When Be4Si3CN8 in C2 (-2.4% uniaxial strain along [001]) is calculated with DFT (PBEsol), the calculated smallest valence-to-conduction band gap at the same k-point is 3.510 eV.